DFT results

barium lutetium nickel oxide BaLu2NiO5 in Pnma, orthorhombic
functional: r2SCAN+U
calculated density: 8.82 g/cm^3
energy above the convex hull of competing phases: 1 meV per atom

lithium manganese chromium oxide LiMn4CrO6 in C2, monoclinic
functional: r2SCAN+U
formation energy per atom: -2.08 eV per atom

potassium chromium oxide KCr3O8 in C2/m, monoclinic
functional: r2SCAN+rVV10
incompressibility: 38 GPa

sodium gold selenide NaAu3Se2 in P-3m1, trigonal
functional: HSE06
calculated band gap: 1.57 eV

rubidium gold telluride Rb3AuTe in Cmcm, orthorhombic
functional: r2SCAN+rVV10
mean atomic volume: 43.1 Å^3/atom

SrMgSi in Pnma
functional: r2SCAN
calculated band gap volume deformation potential: 1.33 eV
dE_g/dP: -30.0 meV per GPa
calculated volume deformation potential of the minimum direct band gap: 0.51 eV

GdAsO4 in Cmcm, orthorhombic
functional: r2SCAN+rVV10
remark: the magnetic order is undecided
largest local moment: 6.87 μB
magnetization: 0.00 T
energetic preference for ferromagnetism over the lowest-lying alternative ordering: 0.0 meV per magnetic atom

manganese tungsten fluoride Mn2WF7 in C2, monoclinic
functional: r2SCAN+U
calculated density: 5.10 g/cm^3

nickel tin germanide Ni4SnGe3 in Pm, monoclinic
functional: r2SCAN
formation energy per atom: -0.21 eV per atom

TlPaF6 in P42/m
functional: r2SCAN
calculated density: 6.39 g/cm^3
energy above the convex hull of competing phases: -26 meV per atom
atomization energy per atom: 5.30 eV per atom

ZnRb2SiS4 in I-42m, tetragonal
functional: r2SCAN+rVV10
mean atomic volume: 24.1 Å^3/atom

B3 MgS
functional: PBE
calculated E_g^dir: 3.37 eV